Q: What does GGA-PBEsol give for the point defect Ne_i (q = 0) in Hf3Ti2In3 in P6_3/mcm, no. 193 (32-atom supercell, elemental reference states)?
A: The energy of formation is 3.99 eV.

Q: What does DFT-LDA give for the point defect V_Te (q = 0) (site 2 of 2) in Hf3PtS4Te4 in P2/m, no. 10 (periodic cell with 24 atoms)?
A: The average DOS within approximately ±0.4 eV of the Fermi level is 0.376 states/eV per atom.

Q: What does WC give for a neutral Ge vacancy in Hf4AuGeN2 in P-6m2 (32-atom cell, from the pure elements) (remark: doubtful: it includes the strain energy of another functional's geometry)?
A: The energy of formation is 2.37 eV.

Task: estimate the OFR2 result for Zr3AlN2 in P63/mmc.
Answer: average DOS within approximately ±0.4 eV of the Fermi level 0.440 states/eV per atom

Q: What does HISS give for the point defect Pb_Ga in ScPd2Ga in Fm-3m, no. 225 (6.25% Pb substitution)?
A: The average DOS within approximately ±0.4 eV of the Fermi level is 0.338 states/eV per atom.

Task: estimate the optB88-vdW result for a (010) slab of SrScCuTe3 in P2_1/m, no. 11 (6.3 Å thin film).
Answer: CBM depth below vacuum 3.74 eV

Q: What does HSE06 hybrid DFT give for the point defect Sn_Sb in YGa2Sb in P4/mmm, no. 123 (substitution level 1/8)?
A: The substitution energy E_sub is 0.17 eV.

Task: estimate the r2SCAN meta-GGA result for a (110) slab of Ta3Mo2Fe in P4/mmm, no. 123 (8.9 Å thin film) (remark: doubtful).
Answer: surface energy γ 2.76 J/m^2

Task: estimate the GGA-PBEsol result for AgBS2 in I-42d, no. 122.
Answer: C33 116.1 GPa, C44 11.17 GPa, maximum phonon frequency at Γ (simulation cell) 648.2 cm^-1, Poisson's ratio from the Hill-averaged bulk and shear moduli 0.404, longitudinal sound speed in the polycrystalline material 5.258 km s⁻¹ and polycrystalline shear wave velocity 2.107 km s⁻¹

Q: What does HSE06 hybrid DFT give for a (010) slab of MgCdO2 in Pmmn, no. 59 (6.7 Å thin film)?
A: The average nearest-neighbor distance is 2.170 Å, the separation of the film's two opposite outermost atomic planes is 4.638 Å and the closest atom–atom distance is 2.088 Å.

Q: What does HSE06 hybrid DFT give for a (010) slab of Sr2GaSbP in P2_1/m, no. 11 (8.8 Å thin film)?
A: The ionization potential (IP) is 4.19 eV.

Q: What does r2SCAN meta-GGA give for Cd substituting for Al in beta1-Cu3Al in Fm-3m (1 in 8)?
A: The substitution energy E_sub is 1.10 eV.

Task: estimate the HSEsol+SOC result for a (100) thin film of TaWMo (about 13 Å thick, with cobalt in place of the outermost molybdenum).
Answer: average DOS within approximately ±0.2 eV of the Fermi level 0.544 states/eV per atom

Q: What does DFT-LDA give for a (001) slab of bismuth oxyselenide in C2/c, no. 15 (5.7 Å thin film)?
A: The ionization potential (IP) is 6.14 eV.
As measured, Bi2O2Se (I4/mmm) has an ionisation energy of 5.1 eV (n-type, valence band level).

Task: estimate the TM result for a neutral Hf vacancy (site 1 of 4) in Hf4S3Se3Te2 in P3m1 (36-atom cell).
Answer: average DOS within approximately ±0.4 eV of the Fermi level 0.347 states/eV per atom

Q: What does r2SCAN meta-GGA give for a (010) slab of Sr2MgPt2Sn3 in Cm, no. 8 (11.1 Å thin film)?
A: The work function is 3.75 eV.

Q: What does PET-OMat-S (machine-learned potential) give for the point defect V_Ga (q = 0) (site 1 of 2) in Ga2NAs in Pmc2_1, no. 26 (32-atom supercell, elemental reference states)?
A: The energy of formation is 2.33 eV.

Q: What does GGA-PBEsol give for a 2D slab of tungsten dioxydifluoride?
A: The work function is 8.95 eV.

Task: estimate the GGA-PBEsol result for Nb3Cu2 in I4/mmm, no. 139.
Answer: average DOS within approximately ±0.2 eV of the Fermi level 0.628 states/eV per atom, arithmetic mean of the Voigt and Reuss shear moduli 62.21 GPa, Young's modulus E in the Hill approximation 166.9 GPa, C11 243.2 GPa, C12 151.8 GPa and C13 123.6 GPa

Task: estimate the HSE06 hybrid DFT result for a (110) slab of NiCuTe in F-43m, no. 216 (8.2 Å thin film).
Answer: work function 4.93 eV

Task: estimate the MACE-MPA-0 (machine-learned potential) result for the point defect O_i (q = 0) in In6PAs5 in R3, no. 146 (24-atom supercell, elemental reference states).
Answer: energy of formation -1.56 eV

Task: estimate the BEEF-vdW result for the point defect Al_Ni (site 1 of 2) in Ni3GeS4 in I-42m, no. 121 (substitution level 1/12).
Answer: average DOS within approximately ±0.4 eV of the Fermi level 0.712 states/eV per atom

Task: estimate the r2SCAN meta-GGA result for the point defect V_In (q = 0) (next to 4 Ca and 8 In) in Ca2AgIn5 in I4/mmm, no. 139 (periodic cell with 32 atoms).
Answer: average outward displacement of the defect's nearest neighbors -0.017 Å and maximum change in position of a host atom 0.127 Å

Q: What does r2SCAN meta-GGA give for the point defect B_C (next to 6 Zr) in ZrTaCSn in P-3m1, no. 164 (substitution level 1/8)?
A: The cell parameter a is 3.347 Å, the lattice parameter c is 14.03 Å, the average bond length at the dopant site (6 nearest neighbors) is 2.339 Å and the change in average atomic volume is 1.041 %.

Q: What does r2SCAN meta-GGA give for Ge3SnPb4 in Cm, no. 8 (remark: doubtful: the cell and its end members may not have kept one structure)?
A: The E_mix (ref. Ge3Sn5 and Ge3Pb5, both Fmm2) is 10.77 meV/atom.

Q: What does PET-OMAD-S (machine-learned potential) give for Sr substituting for Ca in CaMgNiGe2 in I-4m2 (1 in 5)?
A: The substitution energy E_sub is 0.11 eV.

Q: What does HSE06 hybrid DFT give for a (001) thin film of La3Ag2Al4 (roughly 8 angstroms thick, using the ordered phase's crystallographic axes, outermost aluminum atoms replaced by zinc)?
A: The calculated electronic band gap is 0.00 eV.

Q: What does MACE-MPA-0 (machine-learned potential) give for the point defect Hg_In (site 1 of 2) in magnesium indium selenide in I-4, no. 82 (substitution level 1/10)?
A: The substitution energy E_sub is 1.41 eV.

Task: estimate the rev-vdW-DF2 result for a 2D slab of MgNi3F8 in R-3m, no. 166 (1 ML).
Answer: cleavage energy E_cl 0.23 J/m^2

Q: What does r2SCAN meta-GGA give for La2Mn2CGe2 in C2/m, no. 12?
A: The Debye temperature (elastic) is 332.1 K.

Q: What does r²SCAN+D3(BJ) give for the point defect P_O in RaPdO2 in Cmcm, no. 63 (substitution level 1/16)?
A: The net magnetic moment of the simulation cell (spin only) is 1 μ_B and the largest on-site spin moment is 0.363 μ_B.

Q: What does HSE06 hybrid DFT give for the (001) surface of CaLa4Te5 in I4/mmm (16.0 Å film) (remark: doubtful: it includes the strain energy of another functional's geometry)?
A: The surface energy γ is 0.36 J/m^2.